r2SCAN+rVV10 run on 0.25 ML O(fcc)/Ir(111)-(2×2), surface Ir atom (bonded to 9 Ir, and to F of the adsorbate; 1.3 Å below the adsorbate-free surface's top heavy atom) beside intact adsorbed CF3, adsorbed at a surface density of 0.98 × 10¹⁴ per cm² (remark: a bond of the surface opens) finished: shortest Ir-Ir bond distance = 2.66 Å, max. Ir-Ir bond distance = 2.75 Å, interatomic distance of the Ir-F bond (substrate to adsorbate) = 2.34 Å
HSE06 on r2SCAN geometries run on amorphous gallium-zinc oxide (1:1 Ga:Zn), O atom (bonded to 2 Ga and 1 Zn; 2.89 Å from the defect) at an O vacancy (charge +2; the missing O was bonded to 2 Ga and 1 Zn; nearest metals Ga at 2.7 Å, Ga at 3.2 Å, Ga at 3.3 Å, Zn at 3.4 Å and Ga at 3.5 Å) (remark: such values missed their lab check; a learned potential made the glass; includes a lasting rearrangement of the glass) finished: ¹⁷O quadrupole coupling C_Q (eQV_zz/h) = 5.26 MHz
rev-vdW-DF2 run on amorphous Al2O3 with 7.2 OH/nm², band of the antisymmetric Al-O stretch of O bonded to three Al and Hf (mixed with the motion of the slab's own bonds; one mode per cell) at the reacting site after the step O-H* + HfCl4 → O-HfCl3* + HCl, cell covering 1.1 square nanometres (remark: one small patch, and a learned potential made the glass; other bonds also changed, which the equation doesn't show; the product may have lower forms) finished: mean bond length ⟨r⟩ of the stretching bonds = 1.867 Å
PBE0-D3(BJ)/SMD//B3LYP-D4 with no outer waters run on aqueous conversion of [Ta(C6H10NO4)(OH)2(H2O)] (distorted pentagonal bipyramidal, singlet, ligand bound by 2 alcohol O, 1 amine N and 1 carboxyl O) to [Ta(C6H10NO4)(OH)2] (octahedral, singlet, ligand bound by 2 alcohol O, 1 amine N and 1 carboxyl O), balanced by liquid water; ligand, in any protonation state: bicinate (remark: not checked against measurements) finished: ΔG° at 25 °C = -22.0 kJ mol⁻¹
HSE06-D3(BJ) on r2SCAN+rVV10 geometries run on one B atom on free-standing monolayer h-BN with a four-atom hole (one B and its three neighbours) (remark: r2SCAN+rVV10 missed the one such barrier measured; bonds of the sheet break open; only between two bound sites, not for getting free; leaving the opening costs more; changing places with one of the sheet's atoms may be far easier; partly strain, at r2SCAN+rVV10's lattice constant) finished: barrier to cross the sheet from the site where it first adsorbs = 0.25 eV
r2SCAN ΔSCF on r2SCAN+rVV10 geometries run on amorphous HfO2 with 6.7 OH groups/nm², Hf atom (in C4H12HfN2; bonded to 2 N, and to 4 O of the surface) of the adsorbed product of the step O-H* + O-Hf(NMe2)3* → (O)2Hf(NMe2)2* + HNMe2 (earlier: Hf(NMe2)4 binds at O-H and loses NMe2 as HNMe2), adsorbed at a surface density of 0.84 × 10¹⁴ per cm² (remark: not checked against measurements; one small patch, and a learned potential made the glass; the product may have lower forms; less sure for a transition metal in a compound) finished: Hf 4f7/2 chemical shift ΔE_B relative to Hf with 4 N nearest neighbours in Hf(NMe2)4 vapour = 0.05 eV, initial-state contribution to the Hf 4f7/2 core-level shift relative to Hf bonded to 4 N in gaseous Hf(NMe2)4 = 0.79 eV, hafnium 4f7/2 core-level shift, final-state component, relative to Hf bonded to 4 N in gaseous TDMAH = -0.74 eV
LAK on r2SCAN geometries run on amorphous indium-gallium oxide (1:1 In:Ga), Ga atom (bonded to 6 O; 3.64 Å from the defect) at interstitial H (charge -1; as a hydroxyl; nearest metals In at 2.4 Å, Ga at 2.6 Å, In at 2.8 Å, Ga at 3.1 Å and Ga at 3.3 Å) (remark: such values missed their lab check; a learned potential made the glass; metals trap two of the electrons, and in HSE06 such forms are almost never as stable as charge +1) finished: ⁷¹Ga C_Q = -23.3 MHz
HSE06 run on rutile SnO2 (space group P42/mnm), Al on Sn's site next to F on O's site, charge +1, spin 1/2, about Cs symmetry, nucleus: O with 1 Al at 2.04 Å and 2 Sn at 2.24 Å, with the most spin finished: ¹⁷O A_iso = -54.3 MHz, ¹⁷O dipolar hyperfine coupling T (A∥ = a_iso + 2T) = -129 MHz, ¹⁷O quadrupole coupling constant = -12.8 MHz, electric field gradient asymmetry parameter = 0.12, site spin magnetisation (Voronoi-cell integration) = 0.872 electrons, s-orbital spin population in the atom's PAW sphere = 0.013 electrons
r²SCAN run on CHf (space group Fm-3m), [110] tensile deformation with full transverse and shear relaxation (remark: past the first instability in r2SCAN) finished: smallest hafnium–carbon separation at maximum stress between atoms that were neighbours at zero strain = 2.22 Å, maximum Hf–C bond length at peak stress (bonds as defined in the unstrained crystal) = 2.63 Å
ωB97M-V//ωB97X-D3(BJ) run on intermediate of the gas-phase ligand exchange Rh(hfac)(CO)2 + Si2H6 → RhH(CO)2 + CF3C(O)CHC(CF3)OSiH2SiH3, singlet, whose only reacting bonds are the old Rh-O and the new Rh-H; hfac: hexafluoroacetylacetonate (remark: not checked against measurements) finished: 298 K enthalpy referenced to the isolated reactants = -16.6 kJ mol⁻¹
rev-vdW-DF2 run on the reaction Al(acac)I* → Al(acac)* + I* on Al-terminated Ni2Al3(10-11), acac: acetylacetonate (remark: this method missed its lab check; the saddle is mainly another motion than the bond's breaking) finished: activation energy from the adsorbed reactant = 0.44 eV
HSE06 run on cubic Sc2O3 (space group Ia-3), C on O's site (remark: this charge state isn't settled) finished: shortest C–O bond length, q = +6 = 1.38 Å, displacement of C from the lattice site in charge state +6 = 2.50 Å
HSE06 run on wurtzite GaN (space group P63mc), K on Ga's site, charge -1, spin 1/2, about Cs symmetry, nucleus: K with 5 N at 2.33 to 3.12 Å, part of the defect, 2.33 Å from the atom with the most spin finished: C_Q(³⁹K) = 4.72 MHz, electric field gradient asymmetry parameter = 0.14, site spin magnetisation (Voronoi-cell integration) = 0.043 electrons, s-orbital spin population in the atom's PAW sphere = 0.001 electrons, integrated p spin density inside the atomic PAW sphere = 0.023 electrons, d-orbital spin population in the atom's PAW sphere = 0.009 electrons
RPBE//rev-vdW-DF2 run on reaction Rh(acac)(cod)* → Rh(cod)* + acac* on Rh(211) precovered with 1.1 acac per nm², 1.78 nm² cell, acac: acetylacetonate, cod: 1,5-cyclooctadiene (remark: the barrier may be far too high, as the path may not begin at the reactant's lowest pose) finished: E_TS − E(gas-phase reactant) = 1.74 eV
LAK on r2SCAN geometries run on titanium-doped InAs (F-43m) with a dopant concentration of 5.6×10²⁰ atoms/cm³ (3.12% of the indium replaced), neutral dopant superlattice, lattice fixed at the undoped r2SCAN+rVV10 value, -42m site, without SOC (remark: not checked against measurements; another form is close in energy, and other methods may prefer it) finished: computed VBM-referenced mean energy of the in-gap impurity band (IB) for majority spin = 0.49 eV, computed lower edge of the majority-spin in-gap impurity band relative to the VBM = 0.47 eV, computed majority-spin in-gap impurity band maximum above the valence band edge = 0.54 eV, occupation of the spin-up (majority) impurity band in the bandgap = 100 %, Ti contribution to the majority-spin impurity band in the band gap = 77 %, weight of the majority-spin in-gap impurity band on the neighbors of Ti = 4 %
LC-ωPBE-D3(BJ)/SMD//B3LYP-D4 run on Si–Si scission by aqueous N(CH3)4⁺/OH⁻ in SiH(SiH3)(OH)-SiH3 (Si cluster model), associative reaction path, 1 M etchant as a preformed complex, 3 added explicit waters (remark: this method missed its lab check) finished: overall free-energy barrier ΔG‡ (25 °C, largest climb from the reactants or any earlier minimum) = 53.1 kJ mol⁻¹, decadic logarithm of the Eyring–Polanyi rate per bond in s⁻¹ at 25 °C with the pre-formed etchant complex at 1 mol dm⁻³ = 3.5
rev-vdW-DF2 run on α-cristobalite SiO2(101) surface with 4.9 single silanol groups per nm², band of the antisymmetric Hf-N stretch of N bonded to two C and Hf (mixed with the rock of CH3 bonded to N; symmetric N-C stretch of CH3 bonded to N; one mode per cell) at the reacting site after the step O-H* + HfCp(NMe2)3 → O-Hf(NMe2)3* + CpH, cell covering 1.6 square nanometres (remark: not checked against measurements; the product may have lower forms) finished: IR intensity per cell with the field normal to the surface = 0.9 km/mol
PBEsol ΔSCF on HSE06 geometries run on nitrided SiO2 on the (0001) and (000-1) faces of 4H-SiC, C atom (bonded to 2 H at 1.09 Å and 2 Si at 1.93 to 1.97 Å; bonded to the added H; 1.3 Å into the amorphous SiO2 from the interface at the Si face (0001) of 4H-SiC) at interstitial H (charge 0; spin moment 1 μB; 1.5 Å into the amorphous SiO2 from the interface at the Si face (0001) of 4H-SiC) in a stack (remark: atoms' shifts narrowly missed their lab check; one small model of the interface; the mean of any spin-split line; includes a wider rearrangement of the stack; atoms move off their sites; includes this model's interface dipole) finished: C 1s core-level shift relative to the mean binding energy inside defect-free 4H-SiC = 0.37 eV
r2SCAN molecular dynamics run on InGaAs2, recoiling In atom, CuAu-ordered zinc blende structure, bonded to 4 As, 144-atom cell at 0 K, kicked along [-0.52 -0.3 1], 24° from pointing at a bonded neighbour, on a line that passes 1.1 Å from the As atom 2.4 Å ahead, one trajectory after a recoil of 17.2 eV finished: shortest Ga-In interatomic distance in the supercell during the trajectory = 2.40 Å, minimum In–In pair separation r_min attained in the simulation box = 2.69 Å
HSE06 run on Al4AsSb3 (space group P-43m), C_Al defect, ordered alloy finished: shortest C–As bond length, q = +1 = 2.13 Å, displacement of C from the lattice site in charge state +1 = 0.02 Å, shortest C–Sb bond length, q = -1 = 2.29 Å, displacement of C from the lattice site in charge state -1 = 0.18 Å
r2SCAN+rVV10 run on freestanding (101)-oriented Hf0.5Zr0.5O2 thin film 8 cation layers thick, cut from the ferroelectric orthorhombic Pca2_1 phase, P_s along c, interleaved Hf and Zr atomic layers, double-sided HCl adsorption, 3 per side per 37 Å² cell (remark: not checked against measurements; it may have no barrier to the lower form; only metastable) finished: relative change in interlayer spacing from the bulk value for cation layers 1 and 2 (layer 1 at the positive face of the polarisation) = 3.0 %, relative change in interlayer spacing from the bulk value for cation layers 2 and 3 (layer 1 at the positive face of the polarisation) = 16.6 %, relative change in interlayer spacing from the bulk value for cation layers 3 and 4 (layer 1 at the positive face of the polarisation) = -7.5 %, relative change in interlayer spacing from the bulk value for cation layers 4 and 5 (layer 1 at the positive face of the polarisation) = 2.6 %, relative change in interlayer spacing from the bulk value for cation layers 5 and 6 (layer 1 at the positive face of the polarisation) = 0.9 %, relative change in interlayer spacing from the bulk value for cation layers 6 and 7 (layer 1 at the positive face of the polarisation) = 1.1 %
binary-encounter-Bethe (BEB) theory on G0W0 levels//ωB97X-D3(BJ) run on gaseous RhCp(CO)(py), name: carbonyl(cyclopentadienyl)(pyridine)rhodium (remark: not checked against measurements) finished: total electron impact ionisation cross-section at 50 eV = 35.6 Å², total electron impact ionisation cross-section at 70 eV = 37.5 Å², total electron impact ionisation cross-section at 100 eV = 36.5 Å², total electron impact ionisation cross-section at 200 eV = 29.1 Å², total electron impact ionisation cross-section at 500 eV = 17.2 Å², total electron impact ionisation cross-section at 1000 eV = 10.5 Å²
r2SCAN+rVV10 run on freestanding (100)-oriented ZrO2 thin film 6 cation layers thick, cut from the ferroelectric orthorhombic Pca2_1 phase, c as the polar axis, adsorbate-free 1×2 supercell of area 51 Å² containing 2 Ga_Zr and 1 V_O, dopants in the second cation layer from the surface (remark: not checked against measurements; includes the doped film's leaving its phase; the k-mesh can miss a band edge) finished: depth of the valence band maximum below the vacuum level of the face near the dopants = 7.48 eV, ionization energy (IE) on the side opposite the dopants = 7.49 eV, depth of the conduction band minimum below the vacuum level of the face near the dopants = 3.54 eV, χ (surface far from the dopants) = 3.54 eV, computed band gap (counting any surface states) = 3.95 eV
r2SCAN on r2SCAN+rVV10 geometries run on clean β-Si3N4(10-10) slab, surface N atom (bonded to 3 Si; 2.0 Å below the adsorbate-free surface's top heavy atom; N-Si 1.72 to 1.75 Å) beside reacted SiH4 (split into SiH3 (on N) and H (on Si)), adsorbed at a surface density of 0.76 × 10¹⁴ per cm² (remark: other products may be lower) finished: atoms-in-molecules (AIM) charge on N in the ground state = -2.32 e, QTAIM charge of N in the presence of the core hole, including the hole's charge = -1.74 e
LAK on r2SCAN geometries run on amorphous indium-zinc oxide (2:1 In:Zn), In atom (bonded to 5 O; 3.01 Å from the defect) at interstitial H (charge -1; as a hydroxyl; nearest metals Zn at 2.5 Å, Zn at 2.7 Å, In at 2.7 Å, In at 3.0 Å and In at 3.0 Å) (remark: such values missed their lab check, which had only other elements; a learned potential made the glass; the structure isn't a minimum in HSE06; it may ionize in a larger cell; metals trap two of the electrons, and in HSE06 such forms are almost never as stable as charge +1; includes a lasting rearrangement of the glass; the sign means little, as η is near 1) finished: ¹¹⁵In C_Q = 164 MHz
HSE06 run on monoclinic (P21/c) Hf0.5Zr0.5O2 with Ca on 3.12% of the cation sites and W on 3.12% of the cation sites, stress-free, one quasi-random Hf15Zr15CaWO64 cell (remark: not checked against measurements) finished: average ion-clamped dielectric constant ε_∞ = 4.41
ωB97X-D3(BJ) run on gaseous W(vtms)(CO)4, name: tetracarbonyl(vinyltrimethylsilane)tungsten finished: min. W-C distance (centre to ligand) = 1.956 Å, longest W(center)–C(ligand) distance = 2.351 Å, smallest angle between two W–C bonds at the same W atom = 84 °, largest ∠C–W–C = 167 °, smallest C-W-vtms angle = 94 degrees, largest C-W-vtms angle = 174 degrees
HISS run on O monovacancy next to 2 Al substituted for 2 Hf near the interface of amorphous SiO2 capped with amorphous HfO2, d_int = 1.2 Å (in a-HfO2, from interface #1) (remark: one site in one model; the glass itself may hold the carrier; a nearby site is lower; a lower state of another sort isn't counted; includes a wider rearrangement of the stack; the same calculation in HSE06 missed its lab check) finished: thermodynamic charge-state transition energy (0/-2) measured from the valence band top of amorphous HfO2 = 6.11 eV
ωB97M-V/SMD//B3LYP-D4 run on the aqueous cleavage of the Si-O bond of SiF3-OSi(OH)3 (a cluster model of SiO2) by water, 2 further explicit waters, in pure water, associative path (remark: this method missed its lab check) finished: ΔE(IM3, adduct) relative to separated reactants = -38.5 kJ mol⁻¹, electronic energy of the fourth saddle point (Si–O dissociation step) relative to the separated-reactant asymptote = -29.6 kJ mol⁻¹, ΔE_elec of the product complex vs. separated reactants = -37.1 kJ mol⁻¹
PW6B95-D3(BJ)//ωB97X-D3(BJ) run on bimolecular gas-phase abstraction step SiH3 + Ti(CH3)Cl3 → SiH3Cl + Ti(CH3)Cl2 (remark: the same calculation in ωB97M-V missed its lab check on activation energies) finished: enthalpy barrier at 298 K with respect to the free reactants on the doublet potential energy surface = -17.3 kJ mol⁻¹
harmonic transition-state theory on RPBE//rev-vdW-DF2 run on reaction Ni(iPr-dad)2* → Ni(iPr-dad)* + iPr-dad* on Al/Ni-terminated NiAl(110) precovered with 7.3 CH3 per nm², 1.64 nm² cell, iPr-dad: 1,4-diisopropyl-1,4-diazabutadiene (remark: may be too fast, as any rise to the separated fragments isn't counted) finished: log10 of the reactive sticking coefficient at 300 °C, neglecting site blocking by the layer = -30.2
PBEsol on rescaled r2SCAN geometries run on CW2 (space group P-31m), F trapped at a vacancy of W (remark: not checked against measurements) finished: log10 of the vacancy concentration per host atom required to trap 50% of the F at 100 °C = -28.3, log10 of the vacancy concentration per host atom required to trap 50% of the F at 400 °C = -15.7, log10 of the vacancy concentration per host atom required to trap 50% of the F at 800 °C = -9.9